Computed values

GGA-PBEsol predicts that BaSrIrO₄ [I4mm] (remark: doubtful) has a configurational energy (Cmcm ordering taken as zero) of -9.262 meV per atom.